compound  case  method  remark  result
amorphous Si3N4 with 4.3 NH2 and 4.3 NH per nm²  reaction N-H* + Hf(NMe2)4 → N-Hf(NMe2)3* + HNMe2 (Hf(NMe2)4 = tetrakis(dimethylamido)hafnium) at a full inhibitor layer of butanal (bound by butanal → C4H8O*; 0.9 per nm²), 1.16 nm² cell, gas at 10 Pa  transition-state theory on HSE06-D3(BJ)//r2SCAN+rVV10  not checked against measurements; its edge-sharing tetrahedra may be unusually reactive; one patch of a glass that a learned potential made; the slab has a lower form; with estimated vibrations  Arrhenius activation energy at 250 °C, relative to the adsorbed state 0.28 eV; log10 of the forward rate constant from the adsorbed state (s⁻¹) at 250 °C 10.4; common logarithm of the rate coefficient for the reverse process (per second) at 250 °C 11.7; log10 of the reactive sticking coefficient at 250 °C -2.9
amorphous SiO2 with 4.1 OH per nm²  reaction O-H* + RuCpEt(CO)2 → O-RuEt(CO)2* + CpH (RuCpEt(CO)2 = dicarbonyl(cyclopentadienyl)(ethyl)ruthenium) at a full inhibitor layer of (dimethylamino)trimethylsilane (bound by SiMe3(NMe2) + H* → SiC3H9* + C2H7N; 2.8 per nm²), less one molecule per cell,, 1.45 nm² cell, gas at 10 Pa  transition-state theory on optB88-vdW//r2SCAN+rVV10  not checked against measurements; one patch of a glass that a learned potential made; the slab has a lower form; with estimated vibrations  Arrhenius activation energy at 250 °C, relative to the adsorbed state 1.61 eV; log10 of the forward rate constant from the adsorbed state (s⁻¹) at 250 °C -2.9; common logarithm of the rate coefficient for the reverse process (per second) at 250 °C 9.0; E_a,des of the gaseous product at 250 °C (Arrhenius) 0.92 eV; log10 of the first-order rate constant for desorption of the gaseous product in s⁻¹ at 250 °C 7.7; log10 of the reactive sticking coefficient at 250 °C -14.2